| Compound | Space group | Case | Method | Remark | Result | measured |
|---|---|---|---|---|---|---|
| Nb2MoReSe8 | Pmm2 | point defect In_Mo, 1-in-4 replacement | rVV10 | - | density of states within about 0.4 eV of the Fermi level 0.480 states/eV per atom | - |
| (11-20)-oriented Y4Ag2InGa surface | R-3m | d_slab = 10.2 Å | r²SCAN | - | density of states within about 0.2 eV of the Fermi level 0.684 states/eV per atom | - |
| Cu3Mo2O9 | P-1 | point defect W_Mo (site 2 of 2), 1-in-4 replacement | PBEsol | doubtful: two programs disagree under PBEsol | density of states within about 0.4 eV of the Fermi level 0.212 states/eV per atom; net spin moment of the cell 3.956 μB | - |
| SrPb2F6 | Immm | - | PBEsol | - | bulk modulus 75 GPa | - |
| ScAlGeSe | I-4m2 | - | PBEsol | - | density of states within about 0.4 eV of the Fermi level 0.372 states/eV per atom; energy of mixing from Sc2GeSe and Al2GeSe in the P4/mmm structure 95.92 meV/atom; highest zone-centre vibration of the computed cell 276.0 cm⁻¹ | - |
| ZrCuGaSe3 | Cmcm | - | HSE12s | - | computed band gap 0.89 eV | - |
| Cu3Au-type NbIr3 | - | - | r²SCAN | - | density of states within about 0.4 eV of the Fermi level 0.381 states/eV per atom | - |
| Ta6W5Ru | Immm | - | r²SCAN | - | computed band gap 0.00 eV | - |
| Ti4N | Cmmm | - | r²SCAN | - | formation energy -0.86 eV per atom | - |
| (010)-oriented ScBiSe3 surface | P21/m | d_slab = 7.9 Å | LDA | doubtful: it includes the strain energy of another functional's geometry | surface energy 0.64 J/m² | - |
| CdO | Pm-3n | (111) surface, 7.2 Å film | LDA | doubtful: it includes the strain energy of another functional's geometry | surface energy 0.66 J/m² | CdO (Fm-3m): mean surface energy 0.5 J/m² (rough surface enthalpy from heat of dissolution of powder, heat of solution calorimetry) |
| (110)-oriented V2WFe surface | Fm-3m | d_slab = 8.3 Å | HSE06 | doubtful | density of states within about 0.2 eV of the Fermi level 0.521 states/eV per atom | - |